Calculated properties

We ran ωB97M-V/SMD//B3LYP-D4 on the aqueous cleavage of the Ga-P bond of GaCl2(H2O)-PH2 (a cluster model of GaP) by HF (3 further explicit waters, etchant at 1 mol/L, a path on which the metal first binds the new group) (remark: this method missed its lab check; the metal has fewer neighbors than in many solids, so may react far more easily than its film; the metal may hold too few waters; ωB97M-V's barriers on metals are below measured ones) and found that its Δ‡G at 25 °C (greatest increase from the reactants or any preceding local minimum) is 45.3 kJ/mol and its log10 of the per-bond transition state theory rate in s⁻¹ at 25 °C in 1 M etchant is 4.9.
When an O atom (bonded to 2 In and 2 Ga; 3.45 Å from the defect) at an O vacancy holding one H (charge -1; as H on metal; the missing O was bonded to 1 In, 2 Ga and 1 Zn; nearest metals Ga at 1.8 Å, In at 2.0 Å, In at 2.2 Å, Zn at 2.5 Å and In at 3.2 Å) in In-Ga-Zn oxide (amorphous, 1:2:1 metal atomic ratio) is calculated with r²SCAN (remark: such values missed their lab check; a learned potential made the glass; the structure isn't a minimum in HSE06; metals trap two of the electrons, and in HSE06 such forms are almost never as stable as charge +1), the oxygen-17 quadrupolar coupling C_Q is 3.58 MHz and the EFG asymmetry parameter η is 0.56.
When an isolated Li⁰–Cs⁰ atom pair (lowest-lying state found, central collision (b = 0), energy in the centre-of-mass frame) is calculated with scalar-relativistic PBE0 (remark: not checked against measurements), the r_min(E = 1 eV) is 2.317 Å, the r_min(E = 3 eV) is 1.905 Å, the r_min(E = 10 eV) is 1.492 Å, the r_min(E = 30 eV) is 1.148 Å, the r_min(E = 100 eV) is 0.801 Å and the r_min(E = 300 eV) is 0.558 Å.
When an H atom (of a hydroxyl; nearest O at 0.978 and 1.95 Å; its O has Zn at 2.02 Å (which has 4 O), In at 2.12 Å (5 O)) at interstitial H (charge +1; as a hydroxyl; nearest metals Zn at 2.4 Å, In at 2.4 Å, Zn at 2.6 Å, Ga at 2.7 Å and Zn at 2.9 Å) in amorphous In-Ga-Zn oxide (In:Ga:Zn = 2:2:1) is calculated with r²SCAN (remark: such values missed their lab check, which had only other elements; a learned potential made the glass), the ²H quadrupolar coupling constant (C_Q) is 0.254 MHz and the EFG asymmetry parameter η is 0.12.
When the band of the antisymmetric Si-O stretch of O bonded to two Si (one mode per cell) at the reacting site after the step O-H* + SiMe3(NMe2) → O-SiMe3* + HNMe2 on 4H-SiC(0001), with one OH on each top Si atom (1.0 nm² cell) is calculated with GGA-PBEsol (remark: not checked against measurements; an idealized termination; the product may have lower forms; rough, from few k-points), the integrated IR absorption intensity per cell, summed over both in-plane polarisations is 9.8 km/mol.
We ran r2SCAN+rVV10 on monoclinic (P21/c) ZrO2 with Gd on 6.25% of the cation sites and compensating vacancies on 1.56% of the O sites (clamped to the polar phase's (111) plane at +1% biaxial strain, in its own lowest orientation, one quasi-random Zr30Gd2O63 cell) and found that its average Born effective charge of Gd is 3.99 e, its average Born effective charge of Zr is 5.29 e and its average Born effective charge of O is -2.65 e.
We ran HSE on substitutional Cr on the W site next to S vacancy in freestanding 2H-WS2 monolayer (remark: may be a broken-symmetry spin state; such sites, shapes and spins missed their lab check) and found that its total magnetic moment (spin only) in charge state -1 is 1 μB.
When the coincidence interface of W(110) with N-terminated TiN(111) (14:13 heterointerface supercell, azimuthal angle 0.8°, misfit strain of 0.8% and -2.2% accommodated in TiN) is calculated with r²SCAN (remark: this method missed its lab check; an idealized interface), the work of adhesion is 4.57 J/m² and the work of separation with each face keeping its interfacial atoms is 4.90 J/m².
When CHCHCHC* dissociation into CHCHC* and CH* on Ru(0001) is calculated with harmonic transition-state theory on rev-vdW-DF2 (remark: this method missed its lab check on barriers), the log10 of the rate constant of the forward reaction in s⁻¹ at 200 °C is 4.5, the log10 of the rate constant of the forward reaction in s⁻¹ at 300 °C is 6.0, the log10 of the rate constant of the forward reaction in s⁻¹ at 400 °C is 7.0 and the log10 k_b (s⁻¹ per site, unit coverages) at 300 °C is 5.2.
We ran rev-vdW-DF2 on V_Sn defect in a suspended 1T-SnSe2 monolayer (remark: a carrier spreads over the cell; the same atoms are lower as another defect; such values missed their lab check) and found that its (+2/+1) CTL above the VBM is -0.11 eV, its (+2/+1) CTL below the CBM is 0.82 eV, its position of the +2/+1 defect transition level relative to E_vac is -6.29 eV, its (+1/0) CTL above the VBM is 0.38 eV, its (+1/0) CTL below the CBM is 0.33 eV and its position of the +1/0 defect transition level relative to E_vac is -5.79 eV.
We ran CCSD(T)//ωB97X-D3(BJ) on the gas-phase ion-pair formation e⁻ + Cu(CO)2 → Cu(CO)⁻ (as loosely held pieces) + CO⁺ + e⁻ (remark: not checked against measurements; a ground state's spin is unsure) and found that its thermochemical onset at 0 K is 14.31 eV.
We ran r2SCAN-D4//ωB97X-D3(BJ) on the polar dissociation of an isolated SiF2 molecule to SiF⁺ and F⁻ by electron impact (remark: not checked against measurements) and found that its thermochemical onset at 0 K is 10.80 eV.
When Ni(111) slab with a NO adsorbate layer (simulation cell of 0.85 nm² in the surface plane) is calculated with rev-vdW-DF2 (remark: lies above a mixture of thinner and denser layers in rev-vdW-DF2), the electron work function at a surface coverage of 10.6 nm⁻² is 6.40 eV and the mean Bader charge per adsorbate at 10.6 per nm² is -0.45 e.
We ran ωB97M-V//ωB97X-D3(BJ) on the gas-phase dissociative electron attachment e⁻ + Co(MeCp)(CO) → Co(CO) + MeCp⁻ (remark: not checked against measurements; spin-contaminated) and found that its thermochemical onset at 0 K is 2.14 eV.
We ran binary-encounter-Bethe (BEB) theory on Hartree-Fock orbitals with an ωB97M-V threshold on gaseous CoCl2(SMe2) (name: dichloro(dimethyl sulfide)cobalt) (remark: not checked against measurements; Hartree-Fock's electronic state may differ from DFT's) and found that its electron collisional ionisation rate coefficient in a Maxwellian plasma with kT_e = 2 eV is 3.5e-16 m³/s, its electron collisional ionisation rate coefficient in a Maxwellian plasma with kT_e = 3 eV is 3.2e-15 m³/s, its electron collisional ionisation rate coefficient in a Maxwellian plasma with kT_e = 5 eV is 2.2e-14 m³/s and its electron collisional ionisation rate coefficient in a Maxwellian plasma with kT_e = 10 eV is 1.2e-13 m³/s.
When the reaction O-GaMe2* + O → O-GaMe(CH2)* + OH (hydrogen abstraction by a radical; following O-H* + GaMe3 → O-GaMe2* + CH4; the grafted Ga is bonded to one O and one OH of the surface) on hydroxylated β-Ga2O3(010), with 5.8 terminal OH and 5.8 bridging OH per nm² (1.37 nm² cell) is calculated with ωB97M-V//r2SCAN+rVV10 (remark: not checked against measurements; a spin crossing wasn't calculated), the activation energy with respect to the adsorbed reactant is 0.44 eV and the relative energy of the transition state (zero = separated reactants) is 0.18 eV.